{"formula": "germanium (Ge)", "sg": "Fd-3m", "case": "N on Ge's site at the intrinsic stacking fault on (111), defect charge +1, its bulk site taken as zero", "xc": "PBEsol on rescaled r2SCAN geometries (VASP)", "remark": "not checked against measurements", "site energy (0.4 Å from the fault's middle, in hexagonal stacking) [eV]": -0.018, "site energy (2.9 Å from the fault's middle, in hexagonal stacking) [eV]": 0.024, "site energy (3.7 Å from the fault's middle, in cubic stacking) [eV]": -0.012}
{"formula": "aluminum (Al)", "sg": "Fm-3m", "case": "Ca on Al's site at the intrinsic stacking fault on (111), relative to the bulk site", "xc": "r2SCAN (VASP)", "remark": "not checked against measurements", "site energy (1.2 Å from the fault's middle, in hexagonal stacking) [eV]": -0.255, "site energy (3.5 Å from the fault's middle, in cubic stacking) [eV]": -0.166, "site energy (5.8 Å from the fault's middle, in cubic stacking) [eV]": 0.042, "site energy (10.4 Å from the fault's middle, in cubic stacking) [eV]": -0.001}
{"formula": "silicon carbide (SiC)", "sg": "F-43m", "case": "N on Si's site at the intrinsic stacking fault on (111), charge state +1, relative to its bulk site on the lower-energy side of the polar fault", "xc": "HSE06 on r2SCAN geometries (VASP)", "remark": "not checked against measurements; uncertain by about 0.01 eV from the potential step across the fault", "site energy (0.3 Å from the fault's middle towards the cation face, in hexagonal stacking) [eV]": 0.133, "site energy (2.2 Å from the fault's middle towards the anion face, in hexagonal stacking) [eV]": 0.282, "site energy (2.8 Å from the fault's middle towards the cation face, in cubic stacking) [eV]": -0.006}
{"formula": "gallium arsenide (GaAs)", "sg": "F-43m", "case": "Cd on Ga's site at the intrinsic stacking fault on (111), charge state -1, relative to its bulk site on the lower-energy side of the polar fault", "xc": "HSE06 on r2SCAN geometries (VASP)", "remark": "not checked against measurements; uncertain by about 0.005 eV from the potential step across the fault", "site energy (0.4 Å from the fault's middle towards the cation face, in hexagonal stacking) [eV]": -0.034, "site energy (2.9 Å from the fault's middle towards the anion face, in hexagonal stacking) [eV]": -0.025}